Task: estimate the r²SCAN on HSE06 geometries result for lanthanum-site cobalt in A-La2O3 (charge 0, spin 2, about Cs symmetry, nucleus: La with 7 O at 2.33 to 2.76 Å, 3.34 Å from the atom with the most spin, mean of 2 alike) (remark: hardly checked against measurements for such a metal; the isotropic part lacks core polarization).
Answer: ¹³⁹La Fermi contact hyperfine coupling 7.84 MHz and ¹³⁹La dipolar hyperfine term A_dip (A∥ = A_iso + 2A_dip) 1.27 MHz